Calculated properties

crystal & symmetry & method & remark & result \\
\hline
Nb4B2SnTe & P-6m2 & MACE-MPA-0 (machine-learned potential) & - & C44 101.7 GPa; Poisson's ratio from the Hill-averaged bulk and shear moduli 0.285; longitudinal sound speed in the polycrystalline material 5.904 km/s; polycrystalline transverse sound velocity 3.237 km/s; Debye temperature from elastic wave velocities 423.3 K \\
CaPdZn6 & P4/mmm & MACE-MPA-0 (machine-learned potential) & - & C44 11.89 GPa; Poisson's ratio from the Hill-averaged bulk and shear moduli 0.404; longitudinal sound speed in the polycrystalline material 3.346 km/s; polycrystalline transverse sound velocity 1.343 km/s; Debye temperature from elastic wave velocities 170.5 K \\
Nb2AuC & R-3m & MACE-MPA-0 (machine-learned potential) & - & C44 56.94 GPa; Poisson's ratio from the Hill-averaged bulk and shear moduli 0.315; longitudinal sound speed in the polycrystalline material 4.409 km/s; polycrystalline transverse sound velocity 2.290 km/s; Debye temperature from elastic wave velocities 308.2 K \\
In2Al3P2Sb3 & R3m & PET-OMat-S (machine-learned potential) & - & C44 24.71 GPa; Poisson's ratio from the Hill-averaged bulk and shear moduli 0.273; Vickers hardness (empirical model) 4.089 GPa; longitudinal sound speed in the polycrystalline material 4.495 km/s; polycrystalline transverse sound velocity 2.512 km/s; Debye temperature from elastic wave velocities 272.4 K \\
Ba3S2Se & P-3m1 & PET-MAD-S 1.6 (machine-learned potential) & - & C44 32.57 GPa; Poisson's ratio from the Hill-averaged bulk and shear moduli 0.245; longitudinal sound speed in the polycrystalline material 4.176 km/s; polycrystalline transverse sound velocity 2.426 km/s; Debye temperature from elastic wave velocities 247.0 K \\
Ba2PdCu & R3m & MACE-MPA-0 (machine-learned potential) & - & C44 2.97 GPa; Poisson's ratio from the Hill-averaged bulk and shear moduli 0.285; longitudinal sound speed in the polycrystalline material 2.081 km/s; polycrystalline transverse sound velocity 1.140 km/s; Debye temperature from elastic wave velocities 111.8 K \\
Hf3Zn2Ga & P4/mmm & PET-OMat-S (machine-learned potential) & - & C44 72.48 GPa; Poisson's ratio from the Hill-averaged bulk and shear moduli 0.327; longitudinal sound speed in the polycrystalline material 3.812 km/s; polycrystalline transverse sound velocity 1.933 km/s; Debye temperature from elastic wave velocities 245.3 K \\
GeGaAsTe & P3m1 & PET-OMAD-S+D3(BJ) (machine-learned potential) & doubtful: it relaxed to a cell whose proportions differ from the given one's by over 8% & C44 27.98 GPa; Poisson's ratio from the Hill-averaged bulk and shear moduli 0.258 \\
RbZnAlBr6 & P312 & PET-OMAD-S (machine-learned potential) & - & C44 6.17 GPa; Poisson's ratio from the Hill-averaged bulk and shear moduli 0.310; longitudinal sound speed in the polycrystalline material 2.679 km/s; polycrystalline transverse sound velocity 1.407 km/s; Debye temperature from elastic wave velocities 147.3 K \\
MgCd2ZnS4 & R3m & SevenNet-0 (machine-learned potential) & - & C44 16.05 GPa; Poisson's ratio from the Hill-averaged bulk and shear moduli 0.348; longitudinal sound speed in the polycrystalline material 4.627 km/s; polycrystalline transverse sound velocity 2.231 km/s; Debye temperature from elastic wave velocities 259.2 K \\
MnPd5 & P4/mmm & MACE-MPA-0 (machine-learned potential) & not the ground state & C44 83.70 GPa; Poisson's ratio from the Hill-averaged bulk and shear moduli 0.344; longitudinal sound speed in the polycrystalline material 4.455 km/s; polycrystalline transverse sound velocity 2.172 km/s; Debye temperature from elastic wave velocities 291.9 K \\
LiAgS & F-43m & PBEsol & - & C44 23.88 GPa; Poisson's ratio from the Hill-averaged bulk and shear moduli 0.337; longitudinal sound speed in the polycrystalline material 4.398 km/s; polycrystalline transverse sound velocity 2.182 km/s; Debye temperature from elastic wave velocities 283.1 K \\
ZrAuAg2 & I4/mmm & PET-OMat-S (machine-learned potential) & - & C44 64.10 GPa; Poisson's ratio from the Hill-averaged bulk and shear moduli 0.375; longitudinal sound speed in the polycrystalline material 3.770 km/s; polycrystalline transverse sound velocity 1.686 km/s; Debye temperature from elastic wave velocities 213.7 K \\
BaSrAg2Ga2 & P-3m1 & MACE-MPA-0 (machine-learned potential) & - & C44 19.45 GPa; Poisson's ratio from the Hill-averaged bulk and shear moduli 0.292; longitudinal sound speed in the polycrystalline material 3.040 km/s; polycrystalline transverse sound velocity 1.647 km/s; Debye temperature from elastic wave velocities 179.7 K \\
Sc2IrCu & Fm-3m & r2SCAN & - & C44 62.95 GPa; Poisson's ratio from the Hill-averaged bulk and shear moduli 0.337; longitudinal sound speed in the polycrystalline material 4.858 km/s; polycrystalline transverse sound velocity 2.407 km/s; Debye temperature from elastic wave velocities 314.1 K \\
HfSeH2 & I4mm & PET-OMat-S (machine-learned potential) & - & C44 67.14 GPa; Poisson's ratio from the Hill-averaged bulk and shear moduli 0.188; longitudinal sound speed in the polycrystalline material 4.578 km/s; polycrystalline transverse sound velocity 2.837 km/s; Debye temperature from elastic wave velocities 397.3 K \\
ZrNiCuAl & F-43m & rev-vdW-DF2 & - & C44 57.16 GPa; Poisson's ratio from the Hill-averaged bulk and shear moduli 0.353; longitudinal sound speed in the polycrystalline material 5.525 km/s; polycrystalline transverse sound velocity 2.636 km/s; Debye temperature from elastic wave velocities 361.6 K \\
NaLaLi2Cl6 & R3 & HSE06 & - & C44 7.80 GPa; highest phonon frequency at q = 0 for the cell used in the calculation 264.2 cm⁻¹; Poisson's ratio from the Hill-averaged bulk and shear moduli 0.288; longitudinal sound speed in the polycrystalline material 3.354 km/s; polycrystalline transverse sound velocity 1.830 km/s; Debye temperature from elastic wave velocities 209.3 K \\
Ag2AuIn & P4/mmm & PET-OMAD-S (machine-learned potential) & - & C44 24.90 GPa; Poisson's ratio from the Hill-averaged bulk and shear moduli 0.394 \\
BaCdO2 & R-3m & PET-OMAD-S (machine-learned potential) & - & C44 35.99 GPa; Poisson's ratio from the Hill-averaged bulk and shear moduli 0.398; longitudinal sound speed in the polycrystalline material 4.124 km/s; polycrystalline transverse sound velocity 1.696 km/s; Debye temperature from elastic wave velocities 225.4 K \\
BaInAlTe4 & P4/nbm & MACE-MPA-0 (machine-learned potential) & - & C44 12.88 GPa; Poisson's ratio from the Hill-averaged bulk and shear moduli 0.230; longitudinal sound speed in the polycrystalline material 2.687 km/s; polycrystalline transverse sound velocity 1.591 km/s; Debye temperature from elastic wave velocities 154.2 K \\
In3B2As5 & R3m & SevenNet-l3i5 (machine-learned potential) & - & C44 11.81 GPa; Poisson's ratio from the Hill-averaged bulk and shear moduli 0.402; Vickers hardness (empirical model) 1.573 GPa; longitudinal sound speed in the polycrystalline material 3.438 km/s; polycrystalline transverse sound velocity 1.391 km/s; Debye temperature from elastic wave velocities 165.3 K \\
Ti2SnPtS8 & P3m1 & rVV10 & - & C44 11.56 GPa; Poisson's ratio from the Hill-averaged bulk and shear moduli 0.255 \\
NbPt4 & I4/m & MACE-MPA-0 (machine-learned potential) & - & C44 120.0 GPa; Poisson's ratio from the Hill-averaged bulk and shear moduli 0.342; longitudinal sound speed in the polycrystalline material 4.539 km/s; polycrystalline transverse sound velocity 2.225 km/s; Debye temperature from elastic wave velocities 295.1 K \\